Simulation summary

Q: What does r²SCAN+rVV10 give for the etch step (*O)SiF3 + PF5(g) → *OPF4 + SiF4(g) (PF5 breaking the last Si-O back bond; once the site has reacted with 1 HF) on α-quartz SiO₂(0001) with a geminal silanol density of 9.7 nm⁻² (simulation box with 1.44 nm² in-plane area) (remark: not checked against measurements; includes a rearrangement after desorption; other bonds change too)?
A: The desorption energy E_des of the volatile product is -1.73 eV.

Q: What does ωB97M-V//r²SCAN+rVV10 with a CCSD(T) cluster correction give for the reaction H* + H* → H2(g) (recombinative desorption; both atoms leave one Si atom) with both atoms from the first of two neighbouring top atoms that aren't dimerised (SiH-H and SiH-H) on hydrogen-terminated Si(001)-2×1 surface, in-plane strain +3.0% (positive = tensile) (slab model with a 2.51 nm² lateral cell) (remark: not checked against measurements; includes a rearrangement after desorption)?
A: The desorption energy E_des (gaseous product) is -0.12 eV.

Task: estimate the RPBE//r²SCAN+rVV10 result for the etch step *RuO3 + *Cl → RuO3Cl(g) (the Ru is an adatom, and takes Cl from the terrace) on Ru(0001) with its terrace covered by 1.0 Cl per nm² (periodic surface cell, 1.01 nm² in area) (remark: not checked against measurements; a structure isn't fully relaxed; its electronic state is in doubt; the open-shell product is less sure).
Answer: desorption energy of the product molecule 3.61 eV

Q: What does HSE06-D3(BJ)//r²SCAN+rVV10 give for the reaction Ga(C2H5)3(g) + H* → Ga(C2H5)2* + C2H6(g) (exchange with a surface group; the molecule's C atom bonds to the surface group's H atom, and the rest of the molecule stays on the surface) at a surface P atom on InP(001)-(2×2), H-covered (dimers with one H each, 1.39 nm² simulation cell) (remark: not checked against measurements; includes a rearrangement after desorption)?
A: The desorption energy E_des (gaseous product) is -0.11 eV.